Computed values

crystal, case, method, remark, result
amorphous HfO2 with 6.7×10¹⁴ OH/cm², "bis(ethylbenzene)molybdenum adsorbed, at a gas pressure of 10 Pa, in a 1.19 nm² simulation cell", transition-state theory on optB88-vdW//r²SCAN+rVV10, not checked against measurements; crowded by its periodic images; one patch of a glass that a learned potential made, "log10 of the equilibrium site occupancy (fraction of sites) by the intact molecule at 250 °C, neglecting reactions -0.4"
clean Ru(0001) surface, "Co(CO)3(NO) adsorbed on a full inhibitor layer of (dimethylamino)trimethylsilane (bound by SiMe3(NMe2) → SiC5H14N* + ½ H2; 1.9 per nm²), at a gas pressure of 10 Pa, in a 1.57 nm² simulation cell", transition-state theory on rev-vdW-DF2//r²SCAN+rVV10, not checked against measurements; it binds more strongly between the inhibitors; with estimated vibrations, "log10 of the equilibrium site occupancy (fraction of sites) by the intact molecule at 250 °C, neglecting reactions -10.4"
alpha-cristobalite SiO2(101) with 4.9 surface hydroxyls per nm² present as single silanols, "MoCl5 adsorbed on a full inhibitor layer of (dimethylamino)trimethylsilane (bound by SiMe3(NMe2) + H* → SiC3H9* + C2H7N; 2.5 per nm²), at a gas pressure of 10 Pa, in a 1.63 nm² simulation cell", transition-state theory on rev-vdW-DF2//r²SCAN+rVV10, not checked against measurements; with estimated vibrations, "log10 of the equilibrium site occupancy (fraction of sites) by the intact molecule at 400 °C, neglecting reactions -10.4"
clean W(110) surface, "(diisopropylamino)silane adsorbed on a full inhibitor layer of butanethiol (bound by BuSH → C4H9S* + ½ H2; 6.1 per nm²), less one molecule per cell,, at a gas pressure of 10 Pa, in a 1.48 nm² simulation cell", transition-state theory on optB88-vdW//r²SCAN+rVV10, not checked against measurements; the reference layer relaxed to a lower form; with estimated vibrations, "log10 of the equilibrium site occupancy (fraction of sites) by the intact molecule at 250 °C, neglecting reactions -7.8"
bare TiN(100), "tricarbonyl(trimethylenemethane)ruthenium adsorbed on a full inhibitor layer of 1-octanethiol (bound by OctSH → C8H17S* + ½ H2; 5.6 per nm²), less one molecule per cell,, 1.78 nm² cell, gas at 10 Pa", transition-state theory on optB88-vdW//r²SCAN+rVV10, not checked against measurements; its electronic state is in doubt; the reference layer relaxed to a lower form; with estimated vibrations, "log10 of the equilibrium site occupancy (fraction of sites) by the intact molecule at 250 °C, neglecting reactions -8.4"
bare Cu(111), "(cyclopentadienyl)trimethoxohafnium adsorbed on a full inhibitor layer of acetic acid (bound by AcOH → C2H3O2* + ½ H2; 6.7 per nm²), 1.48 nm² cell, gas at 10 Pa", transition-state theory on r²SCAN+rVV10, not checked against measurements; with estimated vibrations, "log10 of the equilibrium site occupancy (fraction of sites) by the intact molecule at 250 °C, neglecting reactions -10.5"
amorphous Al2O3 with 7.2×10¹⁴ OH/cm², "MoCl5 adsorbed on a full inhibitor layer of benzoic acid (bound by PhCOOH + OH* → C7H5O2* + H2O; 4.5 per nm²), less one molecule per cell,, at a gas pressure of 10 Pa, in a 1.11 nm² simulation cell", transition-state theory on optB88-vdW//r²SCAN+rVV10, not checked against measurements; one patch of a glass that a learned potential made; the slab has a lower form; with estimated vibrations, "log10 of the equilibrium site occupancy (fraction of sites) by the intact molecule at 400 °C, neglecting reactions -6.3"